First-principles data

HfGe in Fm-3m, As substituting for Ge, 1 in 16 by PBEsol => density of states within about 0.4 eV of the Fermi level 0.281 states/eV per atom
Sc3Zn2Ga in P-3m1 by OFR2 => density of states within about 0.4 eV of the Fermi level 0.674 states/eV per atom
YSi3 in I4/mmm, #139, bismuth dopant on an yttrium site (12-fold site), 1 in 8 by r2SCAN => density of states within about 0.4 eV of the Fermi level 0.361 states/eV per atom
Fe2NiAl3 in P4/mmm, Pb substituting for Al (next to 6 Al and 8 Fe), 1 in 12 by LDA => density of states within about 0.4 eV of the Fermi level 0.888 states/eV per atom, largest spin moment on one atom 0.000 μB
CuAlGe in F-43m, #216 by PBEsol => density of states within about 0.4 eV of the Fermi level 0.260 states/eV per atom
CaPd4Au8 in C2/m, #12, neutral calcium-on-palladium antisite defect, 26-atom cell by PBEsol => density of states within about 0.4 eV of the Fermi level 0.388 states/eV per atom
δ-Cr, lutetium at a substitutional site (14-fold site), 6.25% Lu by r2SCAN => density of states within about 0.4 eV of the Fermi level 0.859 states/eV per atom
La5Co2Ge in Fmmm, neutral La vacancy (14-fold site), 32-atom cell by r2SCAN => density of states within about 0.4 eV of the Fermi level 0.886 states/eV per atom
ordered In0.5Ga0.5Sb in C222, #21, mercury dopant on an indium site, 1 in 8 by r2SCAN => density of states within about 0.4 eV of the Fermi level 0.367 states/eV per atom
NbRhCo2 in P4/mmm by optB86b-vdW => density of states within about 0.4 eV of the Fermi level 0.965 states/eV per atom
TaNb2AlB8 in P6/mmm by r²SCAN+SOC => density of states within about 0.4 eV of the Fermi level 0.240 states/eV per atom
RhNi3Al4 in P4/mmm, #123 by OFR2 => density of states within about 0.4 eV of the Fermi level 0.419 states/eV per atom
W2B in I4/mcm, #140, neutral tungsten-site vacancy, 24-atom cell by optB88-vdW => density of states within about 0.4 eV of the Fermi level 0.503 states/eV per atom
Mg6GaSn in P4/mmm, neutral Ga-on-Mg antisite (next to 4 Ga and 8 Mg), 32-atom cell by HSE06 => density of states within about 0.4 eV of the Fermi level 0.322 states/eV per atom
ScTaRuIr in F-43m, #216 by WC => density of states within about 0.4 eV of the Fermi level 0.843 states/eV per atom
Nb4InC2Se in P-6m2, #187 by LAK => density of states within about 0.4 eV of the Fermi level 0.418 states/eV per atom
SrRuGe3 in P6_3/mmc, #194, (11-20)-oriented surface, 9.2 Å film by r2SCAN => density of states within about 0.4 eV of the Fermi level 0.538 states/eV per atom
NbWMo2C2 in P21 by r²SCAN+rVV10 => density of states within about 0.4 eV of the Fermi level 0.471 states/eV per atom
Hf4TaSe10 in P-3m1, #164, neutral fluorine interstitial, 45-atom cell by optB88-vdW => density of states within about 0.4 eV of the Fermi level 0.239 states/eV per atom
Cu9GaAl2 in P4/mmm, Pb substituting for Al, 1 in 8 by r²SCAN+SOC => density of states within about 0.4 eV of the Fermi level 0.278 states/eV per atom
FeNiTe, manganese dopant on an iron site in a sheet, 1 in 8 by LDA => density of states within about 0.4 eV of the Fermi level 0.801 states/eV per atom, spin polarisation near the Fermi level -22.01 %, largest spin moment on one atom 3.429 μB
hexagonal ZrO, ruthenium dopant on a zirconium site (6-fold site), 1 in 18 by r²SCAN+SOC => density of states within about 0.4 eV of the Fermi level 0.205 states/eV per atom
Ca2LaSe3 in P-3m1, #164, neutral interstitial selenium, 24-atom cell by PBEsol+D3(BJ) => density of states within about 0.4 eV of the Fermi level 0.193 states/eV per atom
TaMo3Ge4Si4 in Pm, Ga substituting for Si (next to 3 Ge, 3 Mo, 2 Si and 2 Ta), 1 in 8 by HISS => density of states within about 0.4 eV of the Fermi level 0.187 states/eV per atom